layered hexagonal (held flat) AlN with Ca on 8.33% of the cation sites and Ta on 4.17% of the cation sites, stress-free, one quasi-random Al42Ca4Ta2N48 cell by r2SCAN (remark: the same calculation in HSE06 missed its lab check) => computed energy gap (counting any defect levels) 2.12 eV
Y-O hydrolysis step in acidic wet etching of Y₂O₃ (modeled by the Y(OH)₂(H₂O)-OY(OH)₂(H₂O) cluster) with aqueous H₃O⁺, 3 more waters included explicitly, 1 mol dm⁻³ etchant, proceeds by hydrolysis by ωB97M-V/C-PCM//B3LYP-D4 (remark: this method missed its lab check; the metal has fewer neighbors than in many solids, so may react far more easily than its film; the metal may hold too few waters; ωB97M-V's barriers on metals are below measured ones; forms with a further bridge, which can be much lower, were left out) => Gibbs free energy of activation ΔG‡ at 25 °C for the greatest climb from the reactants or any previously reached minimum 91.2 kJ/mol, log10 of the Eyring rate constant per bond (s⁻¹) at 25 °C and 1 M etchant -3.2
amorphous indium gallium zinc oxide with an atomic ratio of In:Ga:Zn = 5:1:3, H atom (neighbours Ga at 1.61 Å (which has 4 O), Zn at 1.78 Å (3 O); nearest O at 2.26 and 2.57 Å) at an O vacancy holding one H (charge -1; as H on metal; the missing O was bonded to 1 Ga and 2 Zn; nearest metals In at 1.6 Å, In at 1.8 Å, Zn at 1.9 Å, Zn at 3.5 Å and In at 3.6 Å) by HSE06 on r2SCAN geometries (remark: such values missed their lab check, which had only other elements; a learned potential made the glass; it may ionize in a larger cell; metals trap two of the electrons, and in HSE06 such forms are almost never as stable as charge +1) => nuclear quadrupole coupling constant C_Q of ²H 0.084 MHz, EFG asymmetry parameter η 0.26
substrate-free ultrathin HfO₂ film (polar orthorhombic Pmn21 parent phase, (101) orientation, 6 cation layers), indexed on a 3.4 × 5.1 × 3.8 Å cell, 1×2 cell, with 1 × (O²⁻ added on the positive face and O²⁻ taken off on the negative face) per 52 Å² cell by HSE06 on r2SCAN+rVV10 geometries (remark: not checked against measurements; includes the effect of the field from its faces' net charge; it may have no barrier to the lower form; rough, as the bare film leaves this phase; only metastable) => ΔE per added surface charge pair vs. the bare slab (ΔE < 0 is favorable) 4.151 eV
InGaZnO4 (R3m) with Ta on 11.1% of the Ga sites (1.4×10²¹ cm⁻³), crystal with Ga and Zn in separate layers, periodic array of neutral dopants, at the undoped r2SCAN lattice, no spin-orbit coupling by LAK on r2SCAN geometries (remark: not checked against measurements) => mean energy of the second-lowest Ta d level in the conduction band (above the valence band edge) 4.47 eV, bottom of the second-lowest Ta d level in the conduction band (above the valence band edge) 4.15 eV, top of the second-lowest Ta d level in the conduction band (above the valence band edge) 4.88 eV, filling of the second-lowest Ta d level in the conduction band 0.0 %, share on Ta of the second-lowest Ta d level in the conduction band 61 %
reaction Ru(dmbd)(CO)3* → Ru(CH3C(CH)C(CH2)CH3)(CO)3* + H* on Ru(0001) precovered with 5.0 O per nm², 1.59 nm² cell, dmbd: 2,3-dimethylbutadiene by optB88-vdW//rev-vdW-DF2 (remark: the same calculation in rev-vdW-DF2 missed its lab check on clean surfaces' barriers) => barrier height from the adsorbed reactant to the transition state 0.98 eV, E_TS relative to the gas-phase reactant -1.78 eV
amorphous SiO₂ with one OH group to six Si, containing one interstitial Ru atom, Fermi energy at midgap by DD-PBE0 on r2SCAN geometries (remark: not checked against measurements; the glass is a bond-switching model; this method may prefer other sites) => most stable charge state 1 e
3-hexyne adsorbed on amorphous Si3N4 with 4.3 NH2 and 4.3 NH per nm², coverage 0.86 per nm², intact by RPBE-D3//r2SCAN+rVV10 (remark: not checked against measurements; one small patch, and a learned potential made the glass; the surface is metastable, as it has a lower form; at best metastable, as a reacted form is lower in r2SCAN+rVV10) => energy of adsorption, negative when adsorption is favorable -0.78 eV
AlN(10-10) fully covered with Al–NH₂ and N–H groups (one adsorbate per top-layer Al or N), band of the bend of NH bonded to three Al (the higher in wavenumber of 2 such; 2 modes per cell) at the reacting site before the step N-H* + HfCl4 → N-HfCl3* + HCl, 0.9 nm² surface cell by r2SCAN+rVV10 => intensity-weighted harmonic frequency ΣI_iω_i/ΣI_i 1000 cm-1, harmonic freq. (deuterated, H → D) 767 cm-1
Ta₂Si (I4/mcm, #140), Ta_Si–Si_i defect pair, minimum-energy arrangement from the configurations searched by r2SCAN + dilute-defect thermodynamics (remark: not checked against measurements) => apparent activation energy of defect formation at 300 °C in the perfectly stoichiometric compound 7.52 eV, effective defect formation energy E_f,eff from the local Arrhenius slope of concentration at 300 °C, off-stoichiometric with 0.2 at.% excess Si 8.43 eV, effective defect formation energy E_f,eff from the local Arrhenius slope of concentration at 300 °C, off-stoichiometric with 0.2 at.% excess Ta 6.31 eV
Pt in place of one Ni atom 0.7 Å below the Si-terminated NiSi2(111) surface by BEEF-vdW on rescaled rev-vdW-DF2 geometries (remark: the same calculation in rev-vdW-DF2 missed its lab check on pure metals) => formation energy of substitutional Pt on the Ni site, referenced to solid Pt and ferromagnetic solid Ni -0.07 eV, seg. energy (ref. like site at depth 3.8 Å, negative favors this site) -0.13 eV
clean (110) surface of GaP, reaction Be (adatom) + Ga (top layer) → Be (top layer) + Ga (adatom) (an adatom's exchange into the top layer), 1.25 nm² supercell by ωB97M-V//r2SCAN+rVV10 (remark: not checked against measurements) => activation energy from an intermediate 0.56 eV, barrier for the back reaction out of an intermediate 1.72 eV
Si nitride Si-N bond cleavage by OH⁻ (Si(NHSiH₃)₂(OH)-NHSiH₃ cluster, aqueous phase), microsolvated by 3 extra waters, 1 mol/L etchant, associative route, not the most favorable path found by LC-ωPBE-D3(BJ)/SMD//B3LYP-D4 (remark: this method missed its lab check; ωB97M-V's Si-N barriers are far below those from measured etch rates) => Gibbs free energy of activation ΔG‡ at 25 °C for the greatest climb from the reactants or any previously reached minimum 64.1 kJ/mol
solid phase of Mo₂O₂Cl₈, molecular crystal, space group P-1, Z = 1 in the primitive cell by r2SCAN+rVV10//rev-vdW-DF2 (remark: the same calculation in rev-vdW-DF2 missed its lab check on differences between like compounds; melting and decomposition are ignored) => vapour pressure at -25 °C expressed as log₁₀(p/Pa) -0.9, vapour pressure at 25 °C expressed as log₁₀(p/Pa) 1.7, vapour pressure at 75 °C expressed as log₁₀(p/Pa) 3.6, sublimation temperature at 1 Torr vapor pressure 308 K
Na + Sb system (two neutral atoms in free space), lowest electronic state found, head-on collision, vs. center-of-mass energy by scalar-relativistic LDA (remark: not checked against measurements) => minimum interatomic separation R_min in a collision at 1000 eV 0.512 Å, minimum interatomic separation R_min in a collision at 3000 eV 0.3428 Å
the gas-phase dissociative ionization e⁻ + Fe(chd)(CO)2 → Fe(chd)(CO) + CO⁺ + 2 e⁻, chd: 1,3-cyclohexadiene by r2SCAN-D4//ωB97X-D3(BJ) (remark: not checked against measurements; the double hybrid and the other functionals disagree; a ground state's spin is unsure) => minimum energy thermochemically required for the reaction at 0 K 15.60 eV
the gas-phase dissociative ionization e⁻ + InHBr2 → InBr2 + H⁺ + 2 e⁻ by CCSD(T)//ωB97X-D3(BJ) (remark: not checked against measurements) => minimum energy thermochemically required for the reaction at 0 K 16.40 eV
CuAl₂ (I4/mcm, #140), Fe_Cu by PBEsol on r2SCAN geometries (remark: not checked against measurements) => dissolution energy of Fe with elemental bulk Fe and Cu as reference states -0.27 eV
PdSi (Pnma, #62), Pd_Si–V_Si defect complex by PBEsol (remark: the same calculation in r2SCAN missed its lab check on diffusion in compounds) => effective formation energy at 300 °C and exact stoichiometry 2.74 eV
Hf(HI)N adsorbed on Hf/N-terminated HfN(100) by rev-vdW-DF2 (remark: this method missed its lab check; the program warned about an electronic state; some starts fell apart, so it may be short-lived) => formation energy relative to Hf(s), HI(g), NH₃(g) and H₂(g) -0.24 eV
ε1-Cu3Ge (Pmmn), with the a axis shorter than b by PBEsol + Boltzmann transport (remark: the same calculation in r2SCAN missed its lab check) => electrical resistivity due to phonon scattering at 373 K, current along a 7.74 micro-ohm cm, electron-phonon resistivity at 373 K along [010] 9.38 micro-ohm cm, phonon-limited electrical resistivity along c at 373 K 11.9 micro-ohm cm, phonon-limited electrical resistivity at 373 K, averaged over directions 9.38 micro-ohm cm
amorphous Ga-Zn-O with Ga:Zn = 5:1, Zn atom (bonded to 5 O; 3.70 Å from the defect) at an O vacancy (charge 0; the missing O was bonded to 3 Ga; nearest metals Ga at 1.5 Å, Ga at 1.9 Å, Ga at 2.5 Å, Ga at 3.1 Å and Ga at 3.5 Å) by r2SCAN (remark: not checked against measurements; a learned potential made the glass; with the core hole its sign may differ) => ΔE_B(Zn 1s, initial state) with respect to the pristine-film Zn average -0.45 eV, initial-state ΔBE(Zn 1s) vs. the same atom without the defect 0.00 eV
bare (0001) surface of α-Al₂O₃, ligand transfer O* + Hhfac → O-H* + hfac*, which hands hfac to a top Al atom (originally bonded to 3 O), 1.37 nm² supercell by r2SCAN+rVV10 (remark: not checked against measurements; a barrierless path may exist; a higher saddle may lie on the way; a lower path may exist; the saddle covers only a later part of the step; the saddle may be that of another motion) => barrier height measured from the initial state of the reaction path 0.68 eV, apparent activation barrier relative to the separated reactants -2.25 eV, effective activation energy E_a,eff (largest uphill climb from any state to a later one) 0.68 eV
amorphous indium gallium zinc oxide with an atomic ratio of In:Ga:Zn = 1:2:1, O atom (neighbours Ga at 1.90 Å (which has 4 O), Zn at 1.99 Å (4 O), In at 2.13 Å (6 O), In at 2.20 Å (6 O)), defect-free, melt-quenched sample 4 by HSE06 ΔSCF on r2SCAN geometries (remark: not checked against measurements; a learned potential made the glass) => core-electron binding energy shift ΔCEBE of O 1s from the O mean in the defect-free film 0.54 eV
gas-phase dissociation BH(OtBu) → BH + OtBu by B2GP-PLYP-D3(BJ)//ωB97X-D3(BJ) (remark: not checked against measurements) => bond dissociation energy D_0 5.29 eV
SiCl(CH₃)₂ adsorbed on the W(110) surface by RPBE//rev-vdW-DF2 (remark: the same calculation in rev-vdW-DF2 missed its lab check; some starts fell apart, so it may be short-lived) => ΔE_f [CH₄(g)/SiH₄(g)/HCl(g)/H₂(g) reference] -0.70 eV
a-InGaZnO₄ model prepared by cooling at 270 K/ps, Zn atom (bonded to 4 O; 3.41 Å from the defect) at an O vacancy holding one H (charge +1; as H on metal; the missing O was bonded to 1 In and 2 Zn; nearest metals Zn at 1.8 Å, In at 2.2 Å, Zn at 2.3 Å, In at 2.8 Å and Ga at 3.1 Å) by LAK on r2SCAN geometries (remark: such values missed their lab check; a learned potential made the glass; includes a lasting rearrangement of the glass) => QCC C_Q for Zn-67 -23.7 MHz
Cu2Al3 (P-3m1), jump of one host Cu atom into a neighboring Cu vacancy, 4.1 Å jump with fractional vector 1, 1, 0 by r2SCAN (remark: not checked against measurements; the jump passes through an intermediate minimum) => migration barrier 2.05 eV
an extra Ga atom in borosilicate glass with four B to 15 Si, charge +1, mean over cells by r2SCAN+rVV10 on r2SCAN geometries (remark: not checked against measurements; the glass is a bond-switching model; a lower path may be missing) => energy barrier to migrate 10 Å from the most stable site 0.64 eV
α-cristobalite SiO2(101) with 4.9 single silanols per nm², reaction O-SiMe3* + InMe3 → O-InMe2* + SiMe4 (inhibitor's displacement; following O-H* + SiMe3(NMe2) → O-SiMe3* + HNMe2; the grafted Si is bonded to one O of the surface), 1.63 nm² cell by r2SCAN+rVV10 => interatomic distance of the newly created In-O bond in the reaction product 2.12 Å
Si(100)-2×1 surface saturated with H–Si–Si–NH₂ dimers, all oriented the same way within a row, C atom (bonded to H and 2 C; one of 3 alike) of intact adsorbed MgCp2, adsorption density 0.85 nm⁻² by PBEsol ΔSCF on r2SCAN+rVV10 geometries (remark: not checked against measurements; partly dissociated, with a bond stretched by over 18%) => C 1s binding energy minus that of C bonded to H, 2 C and Mg in gaseous MgCp2 -2.82 eV
fluorite CaF₂, As_F by r2SCAN with HSE06 band edges (remark: the host's gap may be too narrow) => (-1/-2) charge transition level above the VBM 6.93 eV, (-1/-2) charge transition level below the CBM 2.51 eV